Computed values

| crystal | system | functional | remark | result |
|---|---|---|---|---|
| AlN(101̄0) with coadsorbed OH (one on each surface Al) and H (one on each surface N) | etch step *Al + *OH + HCl(g) → *Al-Cl + H2O(g) (HCl turning OH into H2O), 0.93 nm² cell | r2SCAN+rVV10 | the saddle covers only a later part of the step; the surface is metastable, as it has a lower form | zero-point correction to the activation barrier (from the start of the path) 0.04 eV; ZPE correction to the transition-state energy relative to the separated reactants 0.14 eV |
| the aqueous conversion of [AlF3(H2O)3] (octahedral, singlet) to [AlF3(H2O)2] (trigonal bipyramidal, singlet) | balanced by liquid water | ωB97M-V/SMD//B3LYP-D4 with no outer waters | not checked against measurements | ΔG⦵ at 25 °C 2.3 kJ/mol |
| low-density amorphous form of SiO₂ | one HCl molecule, at one cell's bottleneck, in a ring of 9 Si and 9 O atoms, centred 2.44 Å from the nearest atom of the undisturbed glass, closest contact H to O 1.67 Å | r2SCAN+rVV10 | the glass is a bond-switching model; the top is approximate, as no saddle converged | distance covered in the barrier-crossing hop 4.1 Å; net displacement of the most displaced host atom in the barrier-crossing event 0.1 Å; diffusion barrier of that individual hop from its less stable site, with coarser settings 0.27 eV; ΔE‡ for that one hop from the deeper to the shallower site (coarser settings) 0.34 eV |
| Al(CH₃CH(CH₂)CH₃)2Br(ads) on aluminum-terminated γ-TiAl(110) | - | optB88-vdW//rev-vdW-DF2 | the same calculation in rev-vdW-DF2 missed its lab check on binding energies; some starts fell apart, so it may be short-lived | Gibbs adsorption energy within the harmonic approximation at 200 °C and 10 Pa -0.09 eV; Gibbs adsorption energy within the harmonic approximation at 300 °C and 10 Pa 0.21 eV; Gibbs adsorption energy within the harmonic approximation at 400 °C and 10 Pa 0.51 eV |
| diffusion of the pair of substitutional O and a vacancy on N sites along the Σ3 (111)[1-10] symmetric tilt grain boundary in rock-salt TiN | - | PBEsol | not checked against measurements | activation energy for migration along [11̄0] 3.15 eV; activation energy for migration along [112̄] 3.15 eV; lowest-direction migration energy relative to bulk -0.21 eV; migration barrier in the easiest direction minus the bulk's, plus the segregation energy -0.38 eV |
| corundum (aluminum oxide) | Rh(Al), in its lowest form at each charge | HSE06 | not checked against measurements | E(+/0) - E_VBM 1.60 eV; ∂(ε(+1/0) − E_VBM)/∂P 1 meV/GPa; pressure derivative of the (+1/0) level depth below the conduction-band minimum 50 meV/GPa |
| a-HfO₂ with 6.7 F/nm² | reaction F* + BuSH → SBu* + HF (BuSH = butanethiol), 1.19 nm² cell, gas at 10 Pa | transition-state theory on r2SCAN+rVV10 | this method missed its lab check on sticking probabilities; one patch of a glass that a learned potential made; other bonds change too; the slab has a lower form | log10 of the reverse rate constant in s⁻¹ at 250 °C 6.9 |
| Ti-terminated rock-salt TiN(111) / C11b MoSi2(110) junction | listed from the bottom up, matched at 7:3 surface cells, strained by up to 0.6%, each crystal's close-packed rows turned from the last one's by 19° | r2SCAN + Landauer transport | this method missed its lab check on sharp joins of pure metals; an idealized interface; sensitive to the cell, as the crystal has few channels | areal resistance 9.46 fΩ m²; average reflection probability for electrons incident from the lower TiN 94.7 %; mean electron reflection probability, upper MoSi₂ side 38.1 %; specific Landauer conductance (per unit area) 0.07018 ×10¹⁵ S/m² |
| surface reaction cyclo[CH(SiI₂)CHCHCHCH](ads) → Cp(ads) + SiI₂(ads) on Si-terminated C49-TiSi₂(021) (a < c < b setting) | - | harmonic transition-state theory on optB88-vdW//rev-vdW-DF2 | the same calculation in rev-vdW-DF2 missed its lab check on barriers | log10(k_1/s⁻¹), forward step, T = 200 °C 4.0; log10(k_1/s⁻¹), forward step, T = 300 °C 6.0; log10(k_1/s⁻¹), forward step, T = 400 °C 7.4 |
| C adatom on Ru(101̄5) precovered with 8.9 CO per nm² | 1.35 nm² cell | rev-vdW-DF2 | the search may have missed a lower arrangement of the layer | q_Bader(ads) -0.75 e; adsorption-induced work function change -0.07 eV; highest harmonic wavenumber of the adsorbate 613 cm-1 |
| amorphous indium-gallium oxide (1:1 In:Ga) | O atom (neighbours Ga at 1.83 Å (which has 4 O), In at 2.05 Å (5 O), In at 2.19 Å (6 O); 2.9 Å from the defect) at an O vacancy (charge 0; the missing O was bonded to 3 In; nearest metals In at 1.7 Å, In at 1.9 Å, In at 2.6 Å, Ga at 3.4 Å and Ga at 3.5 Å), 1 eV broadening, energy scale calibrated to ZnO's measured peak | r2SCAN with a full core hole | not checked against measurements; a learned potential made the glass | O K-edge absorption cross section at the 1st of 3 peaks 1.05 Mb; O K-edge XAS intensity at the top of peak 2 of 3 (as a cross section) 0.74 Mb; O K-edge NEXAFS cross section at the 3rd of 3 maxima 0.44 Mb |
| amorphous form of InGaZnO₄ | Zn atom (bonded to 5 O; 2.62 Å from the defect) at interstitial H (charge -1; as a hydroxyl; nearest metals Zn at 2.5 Å, Zn at 2.6 Å, In at 2.6 Å, In at 2.8 Å and Ga at 2.9 Å) | r2SCAN | such values missed their lab check; a learned potential made the glass; metals trap two of the electrons, and in HSE06 such forms are almost never as stable as charge +1; includes a lasting rearrangement of the glass | nuclear quadrupole coupling constant C_Q of ⁶⁷Zn -6.2 MHz; EFG asymmetry parameter η 0.41 |